A neutral Nb vacancy (VNb) (site 1 of 5) in Nb14 Sb1 Ta1 [P4/mmm] (relative to the pure elements, supercell of 32 atoms) was studied in OFR2 (remark: doubtful: it includes the strain energy of another functional's geometry), where its energy of formation equals 3.0 eV.
Within r²SCAN+rVV10, neutral antisite Si on the Sn sublattice (SiSn) in C4 Ge1 Si4 Sn1 [I4̄] (relative to the pure elements, supercell of 40 atoms) is found to have an energy of formation of -0.9 eV.
Within PBEsol, a neutral Pd vacancy (VPd) in Ga4 Pd3 Pt1 [R3] (relative to the pure elements, supercell of 32 atoms) is found to have an energy of formation of 1.7 eV.
Within HSE06, a neutral Te vacancy (VTe) (site 3 of 4) in Pb7 Se3 Te4 [P1] (relative to the pure elements, supercell of 42 atoms) is found to have an energy of formation of 2.2 eV.
A neutral Se vacancy (site 8 of 8) in In7GaSe8 [P3m1] (48-atom cell, from the pure elements) was studied in r²SCAN+rVV10 (remark: doubtful: it includes the strain energy of another functional's geometry), where its energy of formation equals 2.6 eV.
Within SCAN+rVV10, a neutral Nb vacancy (VNb) in a sheet of I2 Nb1 Se2 (relative to the pure elements, supercell of 30 atoms) (remark: doubtful: it includes the strain energy of another functional's geometry) is found to have an energy of formation of 4.6 eV.
A neutral S interstitial (Sᵢ) in Pb6 S2 Se3 Te1 [P3̄m1] (relative to the pure elements, supercell of 36 atoms) was studied in rev-vdW-DF2 (remark: doubtful: it includes the strain energy of another functional's geometry), where its energy of formation equals 1.2 eV.
Within BLYP, a neutral Rh vacancy (VRh) in Al6 Co1 Rh2 Ru3 [Immm] (relative to the pure elements, supercell of 24 atoms) (remark: doubtful: it includes the strain energy of another functional's geometry) is found to have an energy of formation of 2.0 eV.
A neutral Ta vacancy (VTa) (site 2 of 5) in ordered Ta₁.₂₅Nb₀.₇₅C [Cm] (relative to the pure elements, supercell of 36 atoms) was studied in r2SCAN, where its energy of formation equals 5.3 eV.
Within SevenNet-0 (machine-learned potential), neutral antisite Ag on the In sublattice (AgIn) in Ag1 In1 Ni4 [F4̄3m] (relative to the pure elements, supercell of 24 atoms) is found to have an energy of formation of 0.7 eV.
Within r²SCAN+SOC, a neutral Au-on-Ti antisite in Ti2MoAu [Fm-3m] (32-atom cell, from the pure elements) (remark: doubtful: it includes the strain energy of another functional's geometry) is found to have an energy of formation of 1.1 eV.
A neutral Sc vacancy (VSc) in Sb1 Sc2 Te1 [R3̄m] (relative to the pure elements, supercell of 28 atoms) was studied in r²SCAN+D3(BJ)-ATM, where its energy of formation equals 1.4 eV.